DFT results

compound; system; theory; remark; isotropic ¹⁷⁷Hf hyperfine coupling a [MHz]; axial ¹⁷⁷Hf hyperfine coupling b (A∥ = a + 2b) [MHz]
monoclinic HfO2; Li_i–La_Hf complex, charge +1, spin 1/2, about C1 symmetry, nucleus: Hf with 7 O at 2.01 to 2.21 Å, 2.21 Å from the atom with the most spin; HSE; the isotropic part lacks core polarization; -9.75; -0.41